Computed values

A titanium–vacancy defect pair (Ti_Hf–V_O) in polar orthorhombic hafnium(IV) oxide [Pca21, no. 29] (charge state -2, S = 1, O site with 4 Hf neighbors at 2.18 Å on average, approximate C1 symmetry) was studied in DD-PBE0 on HSE06 geometries (remark: the electron may be partly the host's own), where its summed spin population Σρ(Hf) equals 0.13 electrons, its summed spin population Σρ(O) equals 0.25 electrons and its summed spin population Σρ(Ti) equals 1.62 electrons. Titanium at the hafnium position (Ti_Hf) in zircon-type hafnium(IV) silicate (-2 charge state, spin-1, near-Cs symmetry) was studied in PBEsol on HSE06 geometries, where its summed spin population Σρ(Hf) equals 0.13 electrons, its summed spin population Σρ(O) equals 0.25 electrons, its summed spin population Σρ(Si) equals 0.03 electrons and its summed spin population Σρ(Ti) equals 1.58 electrons.